1. Ge2HfTiO6 [R3m, No. 160], neutral vacancy on the oxygen sublattice (site 1 of 2), 40 atoms per supercell: HSE06 theoretical max. energy gap near EF 1.954 eV, theoretical ε(lowest unoccupied) − ε(highest occupied) 1.954 eV
2. graţianite (MnBi2S4), neutral vacancy on the bismuth sublattice (6-fold site), 28 atoms per supercell: HSE06 (remark: not the ground state) theoretical max. energy gap near EF 0.650 eV, theoretical ε(lowest unoccupied) − ε(highest occupied) 0.117 eV, total spin moment per cell 17 μ_B, highest spin moment of any atom 4.517 μ_B
3. HfV2MoO6 [R3], Ta substituting for V (site 1 of 2), 1 in 8: HSE06 (remark: doubtful) theoretical max. energy gap near EF 0.805 eV, theoretical ε(lowest unoccupied) − ε(highest occupied) 0.805 eV, total spin moment per cell 8 μ_B, highest spin moment of any atom 2.495 μ_B
4. Ga5AlN4P2 [R3, No. 146]: r²SCAN+D3(BJ)-ATM theoretical max. energy gap near EF 0.824 eV, theoretical ε(lowest unoccupied) − ε(highest occupied) 0.824 eV
5. Ag2HgSnS3Se [Cm, No. 8]: HSE06 theoretical max. energy gap near EF 0.832 eV, theoretical ε(lowest unoccupied) − ε(highest occupied) 0.832 eV
6. Y4Sc3InN8 [Imm2], La substituting for Y (site 2 of 4), 1 in 8: HSE06 (remark: doubtful: the cell isn't fully relaxed) theoretical max. energy gap near EF 1.489 eV, theoretical ε(lowest unoccupied) − ε(highest occupied) 1.489 eV
7. Ca2MgS3 [P-3m1, No. 164], substitutional antimony on the magnesium site, 1/4 substitution: HSE06 theoretical max. energy gap near EF 2.104 eV, theoretical ε(lowest unoccupied) − ε(highest occupied) 0.000 eV
8. LiPbBr3 [P21/m], Ga substituting for Pb, 1 in 6: DD-r²SCANH (remark: doubtful) theoretical max. energy gap near EF 2.349 eV
9. Fr2KFeF6 [Fm-3m], Ag substituting for K, 1 in 4: MS1 theoretical max. energy gap near EF 1.981 eV, theoretical ε(lowest unoccupied) − ε(highest occupied) 1.981 eV
10. indium(II) sulfide (InS) [Pnnm, No. 58], substitutional calcium on the indium site, 1/16 substitution: SOGGA11 (remark: doubtful) theoretical max. energy gap near EF 0.769 eV; vs experiment: undoped InS (β, orthorhombic, Pnnm): band gap 2.07 eV (indirect)
11. Rb4AuBr3 [Cmmm, No. 65], neutral antisite gold on the bromine sublattice (site 2 of 2), 32 atoms per supercell: PBEsol+D3(BJ) theoretical max. energy gap near EF 3.202 eV, theoretical ε(lowest unoccupied) − ε(highest occupied) 3.202 eV
12. CaCu2O4 [I41/a, No. 88], substitutional zinc on the copper site, 1/8 substitution: LDA+U (remark: doubtful: a missing or small moment may come from starting with too little spin, or none) theoretical max. energy gap near EF 0.535 eV, theoretical ε(lowest unoccupied) − ε(highest occupied) 0.000 eV
13. PbP2O6 [P21/c]: TM theoretical max. energy gap near EF 4.546 eV, theoretical ε(lowest unoccupied) − ε(highest occupied) 4.546 eV
14. SrZrN2 [R-3m, No. 166], neutral antisite zirconium on the strontium sublattice, 52 atoms per supercell: HSE06 theoretical max. energy gap near EF 1.303 eV, theoretical ε(lowest unoccupied) − ε(highest occupied) 0.000 eV
15. stannite Cu2CdSiTe4 [I-42m, No. 121]: TPSSh theoretical max. energy gap near EF 1.101 eV, theoretical ε(lowest unoccupied) − ε(highest occupied) 1.101 eV
16. SnGeSTe [Pm, No. 6], neutral antisite sulfur on the tellurium sublattice, 32 atoms per supercell: HSE06 theoretical max. energy gap near EF 0.269 eV, theoretical ε(lowest unoccupied) − ε(highest occupied) 0.269 eV